Be-doped wurtzite ZnO with Be on 8.33% of cation sites (fully relaxed, one Zn₄₄Be₄O₄₈ SQS, uniform switching through the layered hexagonal (P6_3/mmc) structure) was studied in r²SCAN (remark: not checked against measurements), where its energy barrier for polarization reversal equals 146.5 meV per formula unit, its E_reversed − E_initial (dopants fixed in place) equals 0.0 meV per formula unit and its spontaneous polarisation along c, taken as half the switched charge equals 87.4 μC/cm².

Within CCSD(T)//ωB97X-D3(BJ), electron-induced heterolytic cleavage of gas-phase PtCl into the Pt cation and the Cl anion (remark: not checked against measurements) is found to have a 0 K thermochemical threshold energy of 8.59 eV.

A defect pair of an Al substitutional and a Cr interstitial (Al_Si–Crᵢ) in diamond cubic elemental silicon (Fd3̄m, #227) (charge +1, spin 2, about Cs symmetry, nucleus: Si with 3 Si at 2.35 to 2.37 Å, 1 Al at 2.55 Å and 1 Cr at 2.65 Å, 2.65 Å from the atom with the most spin, mean of 2 alike) was studied in HSE (remark: the isotropic part lacks core polarization), where its weakest principal silicon-29 hyperfine coupling equals 3.75 MHz, its middle principal silicon-29 HFC value by magnitude equals 7.59 MHz and its largest-magnitude principal value of the ²⁹Si hyperfine tensor equals 12.7 MHz.

Within a collision-limit estimate on ωB97M(2)//PBE0-D3(BJ), the gas-phase reaction Sn(NiPr2)4 → Sn(NiPr2)3 + NiPr2 (remark: not checked against measurements) is found to have a log10 of the upper-bound first-order rate constant (s⁻¹) in the high-pressure limit at 200 °C of -0.3, a log10 of the upper-bound first-order rate constant (s⁻¹) in the high-pressure limit at 300 °C of 3.6 and a log10 of the upper-bound first-order rate constant (s⁻¹) in the high-pressure limit at 400 °C of 6.3.